Simulation summary

| crystal | symmetry | theory | result |
|---|---|---|---|
| rubidium telluride (Rb$_{2}$Te$_{5}$) | #63 | HSE06 | calculated smallest direct band-gap energy E$_{g}$,dir 0.66 eV |
| cesium titanium bromide (CsTiBr$_{4}$) | #63 | r2SCAN+rVV10 | average volume per atom 34.1 Å3/atom |